GGA-PBEsol predicts that the band of the bend of OH bonded to Si (mixed with the Si-O stretch of OH bonded to Si; motion of the slab's own bonds; the lower in wavenumber of 2 such; 4 modes per cell) at the reacting site before the step O-MoOCl3* + NH3 → O-MoOCl2(NH2)* + HCl (earlier: MoOCl4 binds at O-H and loses Cl as HCl) on Q³ α-cristobalite SiO2(101) surface (4.9 SiOH nm⁻²) (cell area 1.6 nm²) (remark: not checked against measurements; rough, from few k-points) has an absolute IR intensity A per cell (E ∥ surface, both directions summed) of 490 km/mol.
harmonic transition-state theory on r²SCAN+rVV10//rev-vdW-DF2 gives the reaction Al(MeCp)Cl2* → Al(MeCp)Cl* + Cl* on Al-terminated D023-ZrAl3(110) (remark: the same calculation in rev-vdW-DF2 missed its lab check on barriers) a log10 kf(200 °C) in s⁻¹ of 11.8, a log10 kf(300 °C) in s⁻¹ of 11.9, a log10 kf(400 °C) in s⁻¹ of 12.1, a common logarithm of the rate constant of the back reaction in s⁻¹ per site, at 300 °C and unit coverages of 11.4 and a log10 of the reaction probability per gas-surface collision at 300 °C of 0.0.
r²SCAN with HSE06 band edges gives Rh substituting for Al (RhAl) in cubic ordered AlSb0.125As0.875 (F-43m) (ordered alloy, 16e, first shell of 3 As and 1 Sb at 2.49 Å on average, atoms exchanged with elemental reservoirs) (remark: not checked against measurements) a formation energy with the Fermi level at midgap of 2.12 eV and a favoured charge state with the Fermi energy at the middle of the band gap of 0.00 e.
r²SCAN predicts that an O atom (bonded to 2 In and 2 Ga; to 2 In and 1 Ga without the defect; 3.97 Å from the defect) at an O vacancy holding one H (charge -1; as H on metal; the missing O was bonded to 1 In and 2 Ga; nearest metals Ga at 1.7 Å, In at 2.0 Å, Ga at 3.0 Å, Ga at 3.5 Å and Ga at 3.5 Å) in amorphous In-Ga oxide (In:Ga = 1:1) (remark: not checked against measurements; a learned potential made the glass; it may ionize in a larger cell; metals trap two of the electrons, and in HSE06 such forms are almost never as stable as charge +1; includes a lasting rearrangement of the glass; without the cell's charged background, about 0.2 eV higher per unit of positive charge; with the core hole its sign may differ) has an initial-state O 1s core-level shift (CLS) from the mean O binding energy in the defect-free film of -0.31 eV and an initial-state ΔBE(O 1s) vs. the same atom without the defect of 0.01 eV.